{"formula": "GaCe2LiS5", "sg": "Cmc2_1, No. 36", "xc": "r²SCAN", "electron mass (along a) [m_e]": 0.47, "electron mass (along c) [m_e]": 1.6, "electron mass (along b) [m_e]": 2.7}